First-principles data

Within LAK on r2SCAN geometries, an O atom (bonded to 1 Ga and 2 Zn; 2.83 Å from the defect) at an O vacancy holding one H (charge +1; as H on metal; the missing O was bonded to 2 In and 1 Ga; nearest metals Ga at 2.0 Å, In at 2.1 Å, In at 2.7 Å, Ga at 3.0 Å and Zn at 3.3 Å) in amorphous InGaZnO4 of low density (5.53 g/cm³) (remark: such values missed their lab check; a learned potential made the glass) is found to have a ¹⁷O quadrupole coupling constant (C_Q) of 4.67 MHz.

Within PBEsol on rescaled r2SCAN geometries, Oᵢ migration in Ni₂Al₃ in P-3m1 (remark: not checked against measurements; a lower path may have been missed; reaching this path from the most stable site may cost more) is found to have an Em in the (001) plane (w/o ZPE) of 0.84 eV and a diffusion barrier in the (001) plane with r2SCAN zero-point correction of 0.84 eV.